First-principles data

1. Mo self-diffusion along the Σ11 (113)[1-10] symmetric tilt grain boundary in bcc Mo: DFT-PBEsol (remark: the same calculation in r2SCAN missed its lab check) formation energy of the Mo vacancy 1.33 eV, formation energy of the Mo self-interstitial 1.18 eV